a Si dangling bond (backed by three Si) near the interface of SiO2 on Si0.75Ge0.25(001) strained to Si (0.8 Å into the Si0.75Ge0.25 from interface 2, total charge 0, reaction: Si• + H2O → Si-OH + H) was studied in r2SCAN+rVV10 + transition-state theory with a kT/h prefactor (remark: one path at one site in one model; the bonds that change differ from those named; the released atom ends up bonded, not free; the reactants have a lower arrangement; not checked against measurements), where its log10 of the zero-point-corrected forward rate per second (at 125 °C) equals 4.4 and its log10 of the zero-point-corrected forward rate per second (at 400 °C) equals 8.1. a regular Si-N bond near the interface of nitrided SiO2 on 4H-SiC(11-20) (0.8 Å into the 4H-SiC from interface 1, total charge 0, reaction: among the atoms of Si-N + HF, a step that breaks F-H and forms Si-F and N-H) was studied in HSE06 + transition-state theory with a kT/h prefactor (remark: one path at one site in one model; a more direct path may be much lower; not checked against measurements), where its log10 of the zero-point-corrected forward rate per second (at 125 °C) equals -5.6, its log10 of the zero-point-corrected forward rate per second (at 400 °C) equals 2.2, its log10 of the zero-point-corrected reverse rate per second (at 125 °C) equals 1.0 and its log10 of the zero-point-corrected reverse rate per second (at 400 °C) equals 6.1. an O vacancy near the a-Al2O3/ZnO(11-20) interface (0.5 Å into the ZnO from interface 1, total charge 0, reaction: the O vacancy + H2 → 2 H on its cations) was studied in r2SCAN + transition-state theory with a kT/h prefactor (remark: one path at one site in one model; the H2 is bound to the site; not checked against measurements), where its log10 of the zero-point-corrected forward rate per second (at 125 °C) equals 5.5, its log10 of the zero-point-corrected forward rate per second (at 400 °C) equals 8.8, its log10 of the zero-point-corrected reverse rate per second (at 125 °C) equals -3.9 and its log10 of the zero-point-corrected reverse rate per second (at 400 °C) equals 3.2. Within RPBE + transition-state theory with a kT/h prefactor, a Ge dangling bond (backed by two Ge and one O) near the interface of GeO2 on Ge(001) (0.9 Å into the Ge from interface 1, total charge 0, reaction: Ge-H → bare Ge + H on a nearby anion) (remark: one path at one site in one model; not checked against measurements) is found to have a log10 of the zero-point-corrected forward rate per second (at 125 °C) of 5.8 and a log10 of the zero-point-corrected forward rate per second (at 400 °C) of 9.0. Within RPBE + transition-state theory with a kT/h prefactor, an intact Zn–O bond close to the interface between amorphous SiO2 and the amorphous InGaZnO4 beneath it (model 2) (0.1 Å into the amorphous SiO2 from interface 1, total charge 0, reaction: Zn-O + HF → Zn-F + H-O) (remark: one path at one site in one model; may include a change elsewhere in the stack; not checked against measurements) is found to have a log10 of the zero-point-corrected forward rate per second (at 125 °C) of 7.6, a log10 of the zero-point-corrected forward rate per second (at 400 °C) of 10.0, a log10 of the zero-point-corrected reverse rate per second (at 125 °C) of 1.3 and a log10 of the zero-point-corrected reverse rate per second (at 400 °C) of 6.3. a regular Si-Si bond near the interface of SiO2 on Si(001) (model 2) (1.9 Å into the Si from interface 1, total charge 0, reaction: Si-Si + H2 → Si-H + H-Si) was studied in RPBE + transition-state theory with a kT/h prefactor (remark: one path at one site in one model; not checked against measurements), where its log10 of the zero-point-corrected forward rate per second (at 125 °C) equals -9.7, its log10 of the zero-point-corrected forward rate per second (at 400 °C) equals -0.2, its log10 of the zero-point-corrected reverse rate per second (at 125 °C) equals -7.0 and its log10 of the zero-point-corrected reverse rate per second (at 400 °C) equals 1.4. Within HISS + transition-state theory with a kT/h prefactor, near-interfacial V_O in an amorphous HfO2/In3GaZn2O8 bilayer, both layers amorphous (1.4 Å into the amorphous HfO2 from interface 2, total charge +1, reaction: H in the O vacancy → the vacancy + H on a nearby anion) (remark: one path at one site in one model; not checked against measurements) is found to have a log10 of the zero-point-corrected forward rate per second (at 125 °C) of -4.3, a log10 of the zero-point-corrected forward rate per second (at 400 °C) of 3.0, a log10 of the zero-point-corrected reverse rate per second (at 125 °C) of 2.1 and a log10 of the zero-point-corrected reverse rate per second (at 400 °C) of 6.8. Si DB with Si_2O backbonding near the interface of HfO2/SiO2/Si(001) (0.5 Å into the Si from interface 4, the lower (001) face of Si against SiO2, total charge 0, reaction: Si• + H2 → Si-H + H) was studied in RPBE + transition-state theory with a kT/h prefactor (remark: one path at one site in one model; the released atom ends up bonded, not free; the same calculation in HSE06 missed its lab check), where its log10 of the zero-point-corrected forward rate per second (at 125 °C) equals 1.3 and its log10 of the zero-point-corrected forward rate per second (at 400 °C) equals 6.3. Within r2SCAN + transition-state theory with a kT/h prefactor, a Ga dangling bond back-bonded to three N atoms near the interface of Si3N4 on the polar faces of GaN (0.6 Å into the GaN from interface 1, the Ga face, (0001), of GaN against Si3N4, total charge 0, reaction: Ga• + H2 → Ga-H + H) (remark: one path at one site in one model; the released atom ends up bonded, not free; the H2 is bound to the site; not checked against measurements) is found to have a log10 of the zero-point-corrected forward rate per second (at 125 °C) of 6.6, a log10 of the zero-point-corrected forward rate per second (at 400 °C) of 9.4, a log10 of the zero-point-corrected reverse rate per second (at 125 °C) of -0.5 and a log10 of the zero-point-corrected reverse rate per second (at 400 °C) of 5.2. Within HISS + transition-state theory with a kT/h prefactor, an O vacancy near the interface between amorphous Al2O3 and bixbyite In2O3(001), Al2O3 on top (5.2 Å into the amorphous Al2O3 from interface 1, total charge +2, reaction: H in the O vacancy + H on a nearby anion → the vacancy + H2) (remark: one path at one site in one model; not checked against measurements) is found to have a log10 of the zero-point-corrected forward rate per second (at 125 °C) of 5.0, a log10 of the zero-point-corrected forward rate per second (at 400 °C) of 8.5, a log10 of the zero-point-corrected reverse rate per second (at 125 °C) of 8.5 and a log10 of the zero-point-corrected reverse rate per second (at 400 °C) of 10.6. an O vacancy near the interface between monoclinic HfO2(001) and amorphous SiO2, HfO2 on top (2.5 Å into the monoclinic HfO2 from interface 1, total charge +1, reaction: H in the O vacancy → the vacancy + H on a nearby anion) was studied in r2SCAN + transition-state theory with a kT/h prefactor (remark: one path at one site in one model; not checked against measurements), where its log10 of the zero-point-corrected forward rate per second (at 125 °C) equals -26.5, its log10 of the zero-point-corrected forward rate per second (at 400 °C) equals -10.2, its log10 of the zero-point-corrected reverse rate per second (at 125 °C) equals 4.2 and its log10 of the zero-point-corrected reverse rate per second (at 400 °C) equals 8.0. missing O atom near the interface of a Si4O5N2 film on Si(001) (0.3 Å into the amorphous Si4O5N2 from interface 1, total charge 0, reaction: Si-Si + H2 → Si-H + H-Si) was studied in r2SCAN + transition-state theory with a kT/h prefactor (remark: one path at one site in one model; not checked against measurements), where its log10 of the zero-point-corrected forward rate per second (at 125 °C) equals -4.6, its log10 of the zero-point-corrected forward rate per second (at 400 °C) equals 2.8, its log10 of the zero-point-corrected reverse rate per second (at 125 °C) equals -13.9 and its log10 of the zero-point-corrected reverse rate per second (at 400 °C) equals -2.7.